First-principles data

## monoclinic GeSi₂N₄ (Pm, no. 6), +1.5% uniaxial strain along [010], other dimensions held
DFT-PBE results
average nearest-neighbour interatomic distance: 1.763 Å
shortest center-to-vertex distance in the Ge coordination polyhedron: 1.832 Å
largest Ge–ligand distance in the first coordination shell: 1.870 Å

## tetragonal SnAs₂Te₄ (I4̄m2, no. 119), on the lattice of SnSb2Te4
DFT-r2SCAN results
average nearest-neighbour interatomic distance: 2.965 Å
As-site bond length averaged over the 6 nearest neighbours: 3.048 Å

## hexagonal TaSiC₂ (P6₃mc, no. 186), +1.8% shear strain between [1-100] and [11-20]
DFT-PBEsol results
average nearest-neighbour interatomic distance: 1.951 Å
shortest center-to-vertex distance in the C coordination polyhedron: 1.916 Å
largest C–ligand distance in the first coordination shell: 2.153 Å

## tetragonal Fe₄PtNi₃ intermetallic (P4/mmm, no. 123), +6.75% shear strain between [001] and [110]
DFT-PBEsol results
average nearest-neighbour interatomic distance: 2.446 Å
shortest center-to-vertex distance in the Ni coordination polyhedron: 2.418 Å
largest Ni–ligand distance in the first coordination shell: 2.655 Å

## hexagonal yttrium monotelluride (P6̄m2, no. 187), +2.25% biaxial strain in the (0001) plane, other dimensions held
DFT-PBE results
average nearest-neighbour interatomic distance: 3.153 Å
shortest center-to-vertex distance in the Y coordination polyhedron: 3.153 Å
largest Y–ligand distance in the first coordination shell: 3.153 Å

## orthorhombic ordered Cd₀.₅Zn₀.₅Se₀.₅S₀.₅ (Pmm2, no. 25), -3% biaxial strain in the (001) plane, other dimensions held
DFT-PBE results
average nearest-neighbour interatomic distance: 2.411 Å
shortest center-to-vertex distance in the Zn coordination polyhedron: 2.345 Å
largest Zn–ligand distance in the first coordination shell: 2.435 Å

## rhombohedral W₄HfCN₄ (R3m, no. 160), on the lattice of Ti4HfCN4
DFT-PBEsol results
average nearest-neighbour interatomic distance: 2.123 Å
W-site bond length averaged over the 6 nearest neighbours: 2.139 Å

## cubic barium zirconium oxide (Pm3̄m, no. 221), on the lattice of BaTiO3
DFT-PBE results
average nearest-neighbour interatomic distance: 2.177 Å
Zr-site bond length averaged over the 6 nearest neighbours: 2.010 Å